Calculated properties

Q: What does PET-OMat-S (machine-learned potential) give for ordered In₀.₇₅Ga₀.₂₅P (P4̄3m, #215) (using the In₃GaAs₄ cell parameters)?
A: The polycrystalline longitudinal elastic wave velocity vl is 4.292 km s⁻¹, the polycrystalline shear wave velocity is 2.777 km s⁻¹ and the Debye temperature (elastic) is 298.2 K.

Task: estimate the r2SCAN meta-GGA result for RuCu₂Al₆ (I4/mmm, #139) (+3% (001) biaxial strain).
Answer: calculated energy gap 0.00 eV

Task: estimate the LAK result for HfZrTiN3 (P3m1).
Answer: density of states within about 0.2 eV of the Fermi energy 0.347 states/eV per atom

Task: estimate the LAK result for GeSi₃C₃Sn (Cm, #8) (+0.5% (100) biaxial strain).
Answer: density of states within about 0.2 eV of the Fermi energy 0.043 states/eV per atom

Q: What does DFT (PBE) give for Ga₂AlN₃ (I4̄m2, #119)?
A: The cell parameter a is 3.185 Å, the lattice parameter c is 13.47 Å, the mass density is 5.068 g cm⁻³ and the mean distance to the closest neighbouring atom is 1.938 Å.

Task: estimate the r2SCAN meta-GGA result for ordered AlP₀.₅As₀.₅ (P3m1, #156).
Answer: c33 173.3 GPa, c44 38.29 GPa, Poisson's ratio (Voigt–Reuss–Hill average) 0.262, hardness (Vickers, empirical estimate) 7.071 GPa, polycrystalline longitudinal elastic wave velocity vl 6.888 km s⁻¹ and polycrystalline shear wave velocity 3.912 km s⁻¹

Q: What does DFT (PBEsol) give for AlB₃N₄ (Pmm2, #25) (remark: doubtful: it includes the strain energy of another functional's geometry)?
A: The formation energy from the elements is -0.90 eV atom⁻¹.

Q: What does SevenNet-l3i5 (machine-learned potential) give for CdPbTe₂ (P3m1, #156) (remark: without LO-TO splitting)?
A: The ω_max(Γ) is 135 cm⁻¹.